Calculated properties

ReBa2NaO6 (Fm-3m, No. 225) | DFT-PBE | density 6.55 g/cm3 | E_coh 5.46 eV/atom
NiKPS4 (I4/mcm, No. 140) | DFT-r2SCAN | atomic volume 26.2 Å³ per atom